First-principles data

orthorhombic AuAg$_4$In(100) (Cmmm), 6.1-Å-thick slab by DFT-r2SCAN (remark: doubtful) -> density of states within about 0.2 eV of the Fermi level 0.289 states/eV per atom
orthorhombic Lu$_2$Pt(010) (Pnma), 9.2-Å-thick slab by r2SCAN+SOC -> density of states within about 0.2 eV of the Fermi level 0.809 states/eV per atom
Ca3Mg2Al7, (100) film, about 14 Å thick (on the ordered crystal's own axes) by DFT-PBEsol (remark: doubtful: a label or description may not fit the structure that was computed) -> density of states within about 0.2 eV of the Fermi level 0.448 states/eV per atom
tetragonal Fe$_2$Al (I4/mmm) by DFT-PBEsol (remark: doubtful: it relaxed to a cell whose proportions differ from the given one's by over 8%) -> density of states within about 0.2 eV of the Fermi level 0.981 states/eV per atom, mean Fermi velocity 2.441 10⁵ m/s, spin polarisation near the Fermi level 8.65 %, shear modulus (Hill average) 77.29 GPa, Young's modulus (Hill average) 195.8 GPa, elastic constant C11 176.8 GPa
tetragonal CeSbTe (P4/nmm) by DFT-r2SCAN (remark: doubtful: the cell isn't fully relaxed) -> density of states within about 0.2 eV of the Fermi level 1.746 states/eV per atom, spin polarisation near the Fermi level 90.24 %, largest spin moment on one atom 0.899 μB
NiAs-type scandium monotelluride (P6$_3$/mmc) by DFT-PBEsol -> density of states within about 0.2 eV of the Fermi level 0.775 states/eV per atom, mean Fermi velocity 3.434 10⁵ m/s
Ba$_2$YS$_3$, slab model of the (10-10) surface, ~14 Å thick, indexed on the ordered crystal's axes, outermost Ba replaced by Pb by DFT-HSE06 -> density of states within about 0.2 eV of the Fermi level 0.327 states/eV per atom
tetragonal MoNi$_2$Al(110) (P4/mmm), 7.6-Å-thick slab by DFT (LDA) -> density of states within about 0.2 eV of the Fermi level 0.798 states/eV per atom
tetragonal SrAg$_2$Zn$_2$(100) (P4/nmm), 4.5-Å-thick slab by DFT-r2SCAN (remark: doubtful) -> density of states within about 0.2 eV of the Fermi level 0.411 states/eV per atom
tetragonal CaMgZn$_2$Al(100) (I-4m2), 6.3-Å-thick slab by DFT-HSE06 -> density of states within about 0.2 eV of the Fermi level 0.453 states/eV per atom
rhombohedral SrNiGe$_2$(11-20) (R-3m), 8.0-Å-thick slab by BEEF-vdW -> density of states within about 0.2 eV of the Fermi level 0.587 states/eV per atom
rhombohedral Y$_4$SeS$_2$(10-11) (R-3m), 10.0-Å-thick slab by BEEF-vdW -> density of states within about 0.2 eV of the Fermi level 0.705 states/eV per atom
orthorhombic HfAu$_5$(010) (Cmmm), 6.0-Å-thick slab by vdW-DF-C09 -> density of states within about 0.2 eV of the Fermi level 0.793 states/eV per atom
rhombohedral InAlTe$_3$ (R3m) by optB86b-vdW -> density of states within about 0.2 eV of the Fermi level 0.323 states/eV per atom
hexagonal ScCo$_2$(10-10) (P6$_3$/mmc), 4.1-Å-thick slab by DFT-HSE06 (remark: doubtful) -> density of states within about 0.2 eV of the Fermi level 0.210 states/eV per atom
tetragonal Nb$_4$Ru$_5$Zn (P4/mmm) by DFT-r2SCAN -> density of states within about 0.2 eV of the Fermi level 0.949 states/eV per atom
cubic Mg$_2$Sc$_6$N (Fm-3m) by DFT-PBEsol -> density of states within about 0.2 eV of the Fermi level 1.130 states/eV per atom, shear modulus (Hill average) 41.74 GPa, Young's modulus (Hill average) 103.2 GPa, elastic constant C11 96.71 GPa, elastic constant C12 49.41 GPa, elastic constant C44 61.05 GPa
orthorhombic TiV$_6$Mo$_5$(010) (Cmmm), 12.9-Å-thick slab by DFT-HSE06 -> density of states within about 0.2 eV of the Fermi level 0.823 states/eV per atom
rhombohedral Co$_2$ZnSn$_4$(10-11) (R-3m), 10.8-Å-thick slab by DFT-HSE06 -> density of states within about 0.2 eV of the Fermi level 0.407 states/eV per atom
TaNb2Mo3 (Cmmm), (010) surface, 4.6 Å film by DFT-HSE06 -> density of states within about 0.2 eV of the Fermi level 0.977 states/eV per atom
La$_2$SnO, slab model of the (001) surface, ~9 Å thick, indexed on the ordered crystal's axes, outermost La replaced by Y by DFT-HSE06 -> density of states within about 0.2 eV of the Fermi level 0.180 states/eV per atom
orthorhombic BaCu$_2$Si(100) (Pmmn), 6.2-Å-thick slab by DFT-PBEsol -> density of states within about 0.2 eV of the Fermi level 0.584 states/eV per atom
rhombohedral YPt$_2$Pd$_3$(0001) (R-3m), 7.0-Å-thick slab by DFT-r2SCAN (remark: doubtful) -> density of states within about 0.2 eV of the Fermi level 0.858 states/eV per atom
MoPt2Si2Ge, (010) film, about 9 Å thick (on the ordered crystal's own axes), with Sn for the outermost Si by DFT (LDA) -> density of states within about 0.2 eV of the Fermi level 0.873 states/eV per atom